DFT results

| Formula | Case | Method | Remark | Result |
|---|---|---|---|---|
| clean Ir(111) | C atom (in C6H18HfN3; bonded to 3 H and N; C-N 1.45 Å) of the adsorbed product of the step Hf(NMe2)4 → Hf(NMe2)3* + NMe2*, coverage 0.98 per nm² | r2SCAN on r2SCAN+rVV10 geometries | the product may have lower forms; the hole is probably overscreened in this small cell | q_Bader(C) with the core hole (hole charge included) -0.75 e; core-hole-induced increase in the adsorbate's Bader electron count (overestimates CT) 0.61 |
| bare Ru(0001) | C atom (bonded to H and 2 C, and to 2 Ru of the surface; one of 2 alike) of intact adsorbed RuCp2, coverage 0.99 per nm² | r2SCAN on r2SCAN+rVV10 geometries | partly dissociated, with a bond stretched by over 18%; at best metastable, as a reacted form is lower | ground-state Bader charge of C -0.17 e; q_Bader(C) with the core hole (hole charge included) -1.09 e; core-hole-induced increase in the adsorbate's Bader electron count (overestimates CT) 0.89 |